Calculated properties

CH₃N/Ir(111) by rev-vdW-DF2 (remark: this method missed its lab check) => formation energy relative to CH₄(g), NH₃(g) and H₂(g) 0.34 eV
HCO* → CO* + H* on N/Ti-terminated TiN(100) by harmonic transition-state theory on RPBE//rev-vdW-DF2 => log10 of the forward rate constant in s⁻¹ at 200 °C 12.1, log10 of the forward rate constant in s⁻¹ at 300 °C 12.5, log10 of the forward rate constant in s⁻¹ at 400 °C 12.8, log₁₀(k_−1/s⁻¹), reverse step, per site with θ = 1 for each reacting adsorbate, T = 300 °C 10.0
zinc blende Zn0.67Mg0.33O with Y on 8.33% of the cation sites and compensating vacancies on 4.17% of the cation sites, stress-free, one quasi-random Zn26Mg16Y4O48 cell by r2SCAN+rVV10 (remark: not checked against measurements) => a lattice parameter 4.573 Å
La,Al-codoped polar orthorhombic (Pca2_1) Hf₀.₅Zr₀.₅O₂ with La on 6.25% and Al on 6.25% of the cation sites and compensating vacancies on 3.12% of the O sites, zero stress, one Hf₁₄Zr₁₄La₂Al₂O₆₂ special quasirandom structure (SQS) by r2SCAN+rVV10 (remark: the polar phase is strongly distorted) => ECN(Al) 4.8, average bond length of Al 1.888 Å, ECN(O) 3.1, average bond length of O 2.114 Å
monoclinic hafnium(IV) oxide, complex formed by interstitial N and substitutional Si on the Hf site, lowest-energy configuration for each charge state by HSE06 hybrid DFT (remark: not checked against measurements) => trace of the relaxation volume tensor for q = -1, EF at the VBM 8.5 Å3, defect relaxation volume in charge state -1 at EF = E_CBM 8.5 Å3, formation energy shift per percent of tensile biaxial (001) strain, q = -1, at EF = EV -162 meV/%, dE^f/dε under [100] uniaxial tension, charge state -1, EF = EV -78 meV/%
CHCHCO* → CCHCO* + H* on Ni(111) by rev-vdW-DF2 => r(C···H) of the scissile bond in the transition structure 1.78 Å, rigid-slab imaginary frequency at the first-order saddle point, given as a positive number 712 cm^-1, Bader charge on the adsorbate in the transition state (net) -0.87 e, ΔE_ZPE‡ for the forward reaction -0.13 eV
amorphous In-Zn mixed oxide with a molar In-to-Zn ratio of 1:3, Zn atom (bonded to 4 O; 3.68 Å from the defect) at interstitial H (charge -1; as a hydroxyl; nearest metals In at 2.4 Å, Zn at 2.5 Å, Zn at 2.6 Å, Zn at 2.8 Å and Zn at 2.9 Å) by LAK on r2SCAN geometries (remark: such values missed their lab check; a learned potential made the glass; it may ionize in a larger cell; metals trap two of the electrons, and in HSE06 such forms are almost never as stable as charge +1; includes a lasting rearrangement of the glass) => electric quadrupole interaction constant C_Q(⁶⁷Zn) 15.7 MHz
amorphous Ga-Zn mixed oxide with a molar Ga-to-Zn ratio of 1:2, O atom (neighbours Ga at 1.85 Å (which has 4 O), Ga at 1.89 Å (5 O), Zn at 1.97 Å (4 O); H at 2.25 Å; 2.25 Å from the defect) at interstitial H (charge 0; as H on metal; nearest metals Zn at 1.8 Å, Zn at 2.3 Å, Zn at 2.4 Å, Ga at 2.7 Å and Ga at 2.8 Å) by r2SCAN meta-GGA (remark: a learned potential made the glass; the structure isn't a minimum in HSE06; this form is never the stable one in HSE06) => s contribution to the local spin moment in the PAW sphere 0.004 electrons, spin-up minus spin-down p occupancy of the atom's PAW sphere 0.076 electrons